trigonal SnScSe3 (P-31m, trigonal) | r2SCAN+rVV10 | hole effective mass in the heaviest direction 1.03 m_e | energy separation between the highest and second-highest valence bands at the VBM k-point 0.95 eV | minimum VB1–VB2 splitting over states near the VBM 0.41 eV | splitting between the spin-up and spin-down valence band maxima 0.00 eV
cubic Ta4Cu3O12 (Im-3, cubic) | r2SCAN+U | volume per atom 11.4 Å³/atom
hexagonal MoNiN2 (P6_3/mmc, hexagonal), compare: mixture | LDA against the same mixture relaxed again | ΔE_LDA vs. competing-phase mixture 16 meV atom⁻¹
KNaCaSiS4 (P21212) | HSE06 hybrid DFT | ΔE_f -1.45 eV atom⁻¹
tetragonal Al4ThC4 (I4/m, tetragonal) | r2SCAN meta-GGA | ΔE_f -0.33 eV atom⁻¹
ZrTiNb2O6N2 (P-1) | DD-RSH-CAM with spin-orbit coupling | calculated minimum direct energy gap less the fundamental gap with the dielectric-dependent range-separated hybrid DD-RSH-CAM 0.01 eV
Ca6Mg(CO3)7 (R-3) | r2SCAN meta-GGA | shear modulus G 35 GPa | E 91 GPa
orthorhombic Si2B2O7 (Pmn2_1, orthorhombic) | r2SCAN meta-GGA | shear modulus G 65 GPa | E 157 GPa